Computed values

amorphous SiO2 with 4.1 OH per nm², RuO4 adsorbed on a full inhibitor layer of methanesulfonic acid (bound by MeSO3H + OH* → CH3SO3* + H2O; 3.4 per nm²), less one molecule per cell,, 1.45 nm² cell
functional: rev-vdW-DF2//r2SCAN+rVV10
remark: not checked against measurements; one patch of a glass that a learned potential made; the slab has a lower form
molecular adsorption energy (negative if bound): -0.48 eV